Within PET-OMAD-S+D3(BJ) (machine-learned potential), Ag4Cd2Sn2Te7Se in Cm (middle pair) is found to have an interaction energy of the pair (negative for attraction) of -0.004 eV.